Calculations on [Si(C₂H₄NO₂)₂(OH)₃]− in water (trigonal bipyramidal, singlet, ligand bound by 2 amine N; ligand, in any protonation state: glycinate) with B3LYP-D4/C-PCM with 12 explicit outer waters yield a mean bond length from Si to the ligand's amine N of 1.991 Å, a mean bond length from Si to hydroxide of 1.653 Å, a number of hydrogen bonds donated to the outer waters of 3 and a number of hydrogen bonds accepted from the outer waters of 9.